With GGA-PBEsol, we obtain for a Cd_Al center (site 3 of 3) in Al5Co6Fe (C2/m) (1 in every 15 substituted) a N(E) within ~0.4 eV of EF of 0.526 states/eV per atom, a near-EF spin polarization of 10.86 %, a total magnetization of the cell of 15.14 μB and a maximum site-projected spin moment of 2.733 μB.